DFT results

Q: What does SCAN give for In3GaN2SbP [Cm]?
A: The density of states within about 0.2 eV of the Fermi level is 0.100 states/eV per atom.

Q: What does HSE12s give for Sc2Au3In2 [R-3m]?
A: The density of states within about 0.2 eV of the Fermi level is 0.457 states/eV per atom.

Task: estimate the DFT-PBEsol result for CaLa2Cd3 [P4/mmm].
Answer: density of states within about 0.2 eV of the Fermi level 0.936 states/eV per atom

Task: estimate the vdW-DF-cx result for SrLaAg2Sb2 [P-3m1].
Answer: density of states within about 0.2 eV of the Fermi level 0.379 states/eV per atom

Q: What does r²SCAN+SOC give for BaZn2InSn [I-4m2]?
A: The density of states within about 0.2 eV of the Fermi level is 0.356 states/eV per atom.

Task: estimate the optB88-vdW result for V2Te [P4/nmm].
Answer: density of states within about 0.2 eV of the Fermi level 0.893 states/eV per atom

Task: estimate the r²SCAN+SOC result for SrMgPdZn [R3m].
Answer: density of states within about 0.2 eV of the Fermi level 0.505 states/eV per atom and mean Fermi velocity 6.415 10⁵ m/s

Q: What does OFR2 give for L12 TiPd3 (+3% strain applied along the [111] axis) (remark: doubtful: the average over energy may be far from the value at the Fermi level itself, and can even change the other way)?
A: The density of states within about 0.2 eV of the Fermi level is 0.520 states/eV per atom and the mean Fermi velocity is 2.181 10⁵ m/s.

Task: estimate the AM05 result for B33 ZrPd.
Answer: density of states within about 0.2 eV of the Fermi level 0.723 states/eV per atom and mean Fermi velocity 2.815 10⁵ m/s

Task: estimate the LDA (VWN) result for Hf3S4Te2 [P-3m1].
Answer: density of states within about 0.2 eV of the Fermi level 0.268 states/eV per atom

Q: What does SCAN give for VCu3 [Pm-3m]?
A: The density of states within about 0.2 eV of the Fermi level is 0.584 states/eV per atom, the mean Fermi velocity is 3.699 10⁵ m/s, the spin polarisation near the Fermi level is 2.10 % and the largest spin moment on one atom is 2.303 μB.

Q: What does AM05 give for WAl [P4/mmm] (lattice fixed to that of TiAl)?
A: The density of states within about 0.2 eV of the Fermi level is 0.790 states/eV per atom and the mean Fermi velocity is 5.825 10⁵ m/s.

Task: estimate the HISS result for Ge6SiC [P3m1] (under biaxial strain of +1.5% in the (0001) plane, other dimensions fixed).
Answer: density of states within about 0.2 eV of the Fermi level 0.047 states/eV per atom, energy relative to the unstrained cell 6.207 meV/atom and mean in-plane stress, positive in tension 3.298 GPa

Q: What does M11-L give for rhombohedral LaCuO3?
A: The density of states within about 0.2 eV of the Fermi level is 0.262 states/eV per atom.

Q: What does N12 give for TiZrNb2Si2 [I4mm]?
A: The density of states within about 0.2 eV of the Fermi level is 0.501 states/eV per atom.

Task: estimate the r²SCAN+SOC result for Ba2Au [Fm-3m].
Answer: density of states within about 0.2 eV of the Fermi level 1.207 states/eV per atom and mean Fermi velocity 3.425 10⁵ m/s

Q: What does DFT-PBEsol give for LaHf2In3 [P4/mmm]?
A: The density of states within about 0.2 eV of the Fermi level is 0.794 states/eV per atom.

Task: estimate the vdW-DF3-opt2 result for TiNi2 [Cmcm] (remark: doubtful: the average over energy may be far from the value at the Fermi level itself, and can even change the other way).
Answer: density of states within about 0.2 eV of the Fermi level 0.890 states/eV per atom

Q: What does vdW-DF-cx give for Pt2AgB [P-3m1]?
A: The density of states within about 0.2 eV of the Fermi level is 0.244 states/eV per atom and the mean Fermi velocity is 6.936 10⁵ m/s.

Q: What does DFT-PBEsol give for CrRh [Pmma] (at 2 GPa)?
A: The density of states within about 0.2 eV of the Fermi level is 0.984 states/eV per atom and the mean Fermi velocity is 3.556 10⁵ m/s.

Task: estimate the r²SCAN+D3(BJ) result for 3R-niobium diselenide (biaxially strained by +0.5% in the (0001) plane).
Answer: density of states within about 0.2 eV of the Fermi level 0.937 states/eV per atom, mean Fermi velocity 2.312 10⁵ m/s, energy relative to the unstrained cell 0.779 meV/atom and mean in-plane stress, positive in tension 0.991 GPa

Task: estimate the DFT (LDA) result for Heusler Co2MnGa [Fm-3m] (+0.8% strain applied along the [110] axis).
Answer: density of states within about 0.2 eV of the Fermi level 0.594 states/eV per atom, mean Fermi velocity 1.828 10⁵ m/s, spin polarisation near the Fermi level 76.00 % and largest spin moment on one atom 2.587 μB
Experiment gives unstrained Co2MnGa (L21, Fm-3m) an ordered moment of 3 μB (for Mn).

Q: What does AM05 give for VFeCoSn [F-43m]?
A: The density of states within about 0.2 eV of the Fermi level is 0.610 states/eV per atom, the mean Fermi velocity is 1.698 10⁵ m/s, the spin polarisation near the Fermi level is 78.30 %, the shear modulus (Hill average) is 63.08 GPa, the Young's modulus (Hill average) is 171.7 GPa and the elastic constant C11 is 262.7 GPa.

Task: estimate the DFT-PBEsol result for GaAl3PN3 [Pm].
Answer: density of states within about 0.2 eV of the Fermi level 0.068 states/eV per atom, shear modulus (Hill average) 83.66 GPa, Young's modulus (Hill average) 212.2 GPa, Poisson's ratio (Hill average) 0.268, Vickers hardness (empirical estimate) 12.63 GPa and longitudinal speed of sound in a polycrystal 8.457 km/s